Computed values

low-density amorphous InGaZnO4 (5.24 g/cm³), O atom (bonded to 3 In and 1 Ga; 2.87 Å from the defect) at interstitial H (charge +1; as a hydroxyl; nearest metals In at 2.6 Å, In at 2.6 Å, In at 2.9 Å, Ga at 3.1 Å and In at 3.1 Å); HSE06 on r2SCAN geometries (remark: such values missed their lab check; a learned potential made the glass); nuclear quadrupole coupling constant C_Q of ¹⁷O: 2.34 MHz